Computed values

Calculations on VHf3S8 (R-3m) with PET-OMat-S (machine-learned potential) (remark: doubtful: it includes the strain energy of another functional's geometry) yield an E_f of -1.34 eV atom⁻¹.

Calculations on SnRu2Y3 (P4/mmm) with PET-OMat-S (machine-learned potential) (remark: without LO-TO splitting) yield an ω_max(Γ) of 213 cm^-1.